DFT results

compound  case  method  remark  result
the reaction Ru(dmbd)(CO)3* → Ru(CH3C(CH)C(CH2)CH3)(CO)3* + H* on Ru(10-15) precovered with 1.2 dmbd per nm²  1.69 nm² cell, dmbd: 2,3-dimethylbutadiene  RPBE//rev-vdW-DF2  an adsorbed state may be short-lived  activation barrier from the adsorbed reactant 0.88 eV
HI* → H* + I* on Cl-precovered Rh(111) (7.0 Cl/nm²)  A = 1.01 nm²  RPBE//rev-vdW-DF2  an adsorbed state may be short-lived; the reactant is unbound in this method, so this means little  activation barrier from the adsorbed reactant 0.25 eV
the reaction CCCHO* → HCO* + C2* on Ir(100)  -  rev-vdW-DF2  this method missed its lab check  activation barrier from the adsorbed reactant 0.86 eV
fragmentation of surface-bound Mo(C6H6)(CO)3 into surface-bound Mo(C6H6)(CO)2 and CO on the (110) face of molybdenum initially covered by 9.1 CO/nm²  A = 1.75 nm²  rev-vdW-DF2  this method missed its lab check on clean surfaces' barriers; the barrier may be too high, as the path starts above the reactants' lowest state  activation barrier from the adsorbed reactant 1.77 eV; energy of the transition state less that on the clean surface, both relative to the gas 1.83 eV
reaction Al(Me-amd)Cl* → AlCl* + Me-amd* on Al/Cu-terminated θ-CuAl2(101)  Me-amd: N,N'-dimethylacetamidinate  rev-vdW-DF2  this method missed its lab check; the surface itself rearranges; DFT didn't follow the whole path  activation barrier from the adsorbed reactant 0.43 eV